First-principles data

C3Ta2W (P21/m, No. 11) by DFT-PBEsol -> lattice constant a 4.402 Å, lattice constant b 4.401 Å, lattice constant c 6.981 Å
AgNiSn2 (P-3m1) by DFT-PBE -> lattice constant a 4.149 Å, lattice constant c 5.486 Å, density 8.200 g/cm³, mean distance to the nearest neighbour 2.666 Å, shortest distance between two atoms 2.641 Å
rock-salt YN (Fm-3m) by DFT-PBE -> lattice constant a 4.905 Å [measured: a = 4.877 Å (NaCl type, 296 K)]
SiSn (R-3m, No. 166), Al substituting for Si (AlSi), 1 in 14 by DFT-PBEsol -> lattice constant a 4.240 Å, lattice constant c 20.86 Å, mean distance from the doped site to its 4 nearest neighbours 2.586 Å, change in volume per atom 0.733 %
Pb3S2Se (P-3m1) by DFT-PBEsol -> lattice constant a 4.220 Å, lattice constant c 10.33 Å
In2SeTe (R3m, No. 160) by PBE+D3(BJ) -> lattice constant a 4.189 Å, lattice constant c 50.74 Å, density 5.636 g/cm³, mean distance to the nearest neighbour 2.755 Å, mean spacing of the layers 8.456 Å
Ga2InN3 (P3m1, No. 156), Ge substituting for Ga (GeGa) (site 4 of 4), 8.33% Ge by DFT-PBEsol -> lattice constant a 3.288 Å, lattice constant c 16.31 Å, mean distance from the doped site to its 4 nearest neighbours 1.914 Å, change in volume per atom 0.205 %
NiP2O6 (nickel metaphosphate) (P-31m, No. 162) by DFT-PBEsol (remark: not the ground state) -> lattice constant a 4.484 Å, lattice constant c 4.358 Å